Calculations on the (110) surface of Ti3Ir (space group Fm-3m) (11.0 Å film) with PET-OMAD-S (machine-learned potential) yield a specific surface energy of 2.02 J/m2.

Calculations on the (0 0 1) face of Sr-Ca compound Sr5Ca2 (space group C2/c, #15) (film 5.3 angstroms in thickness) with WC (remark: doubtful: it includes the strain energy of another functional's geometry) yield a specific surface energy of 0.65 J/m2.

Calculations on the (0 1 0) face of barium thorium silver selenide (Ba2ThAg2Se5) (space group C2/m, #12) (film 8.7 angstroms in thickness) with HISS (remark: doubtful: it includes the strain energy of another functional's geometry) yield a specific surface energy of 0.60 J/m2.

With hybrid DFT (HSE06), we obtain for the (1 1 0) face of Ir-Pt compound IrPt8 (space group I4/mmm, #139) (film 11.7 angstroms in thickness) (remark: doubtful: it includes the strain energy of another functional's geometry) a specific surface energy of 1.93 J/m2.

With DFT (r2SCAN), we obtain for the (10-10) face of Y-Ir-Ag-In compound Y3Ir2AgIn3 (space group P-62m, #189) (film 6.6 angstroms in thickness) a specific surface energy of 1.38 J/m2.

Calculations on the CaAg2SiSe4(1 0 0) surface (space group I222, #23) (film 3.5 angstroms in thickness) with HISS (remark: doubtful: it includes the strain energy of another functional's geometry) yield a specific surface energy of 0.20 J/m2.

Calculations on the ordered In0.2Al0.8P0.2Sb0.8(1 0 0) surface (space group I-4, #82) (film 14.4 angstroms in thickness) with DFT (r2SCAN) yield a specific surface energy of 1.02 J/m2.

With DFT-PBEsol, we obtain for the (010) surface of HgZn4S2Te3 (space group Cm) (4.1 Å film) a specific surface energy of 0.24 J/m2.

Calculations on the (1 1 0) face of Pt-Zn-In compound PtZnIn (space group F-43m, #216) (film 8.7 angstroms in thickness) with DFT (r2SCAN) yield a specific surface energy of 0.98 J/m2.

Calculations on the ThTlTe2Br(1 1 0) surface (space group P2_1/m, #11) (film 8.0 angstroms in thickness) with DFT (r2SCAN) yield a specific surface energy of 0.38 J/m2.

With r2SCAN+D3(BJ)-ATM+SOC, we obtain for the (1 0 0) face of hafnium titanium nitride (HfTi2N2) (space group Immm, #71) (film 4.6 angstroms in thickness) (remark: doubtful: it includes the strain energy of another functional's geometry) a specific surface energy of 3.21 J/m2.

Calculations on the Bi2Te2Se(1 0 0) surface (space group P2_1/m, #11) (film 12.3 angstroms in thickness) with SG4 (remark: doubtful: it includes the strain energy of another functional's geometry) yield a specific surface energy of 0.14 J/m2.

With r2SCAN+rVV10, we obtain for the (0 1 0) face of lanthanum nickel platinum oxide (La2NiPtO6) (space group P2_1/c, #14) (film 8.5 angstroms in thickness) (remark: doubtful: it includes the strain energy of another functional's geometry) a specific surface energy of 1.79 J/m2.

Calculations on the α-FeSi2(1 0 1) surface (film 7.1 angstroms in thickness) with hybrid DFT (HSE06) (remark: doubtful: it includes the strain energy of another functional's geometry) yield a specific surface energy of 1.80 J/m2.

Calculations on the (1 1 0) face of Zr-Ru-Rh compound Zr4RuRh (space group P4/mmm, #123) (film 9.3 angstroms in thickness) with PET-OMAD-S (machine-learned potential) yield a specific surface energy of 1.63 J/m2.

With DFT (r2SCAN), we obtain for the (110) surface of Nb2FePd (space group P4/mmm) (6.0 Å film) a specific surface energy of 2.19 J/m2.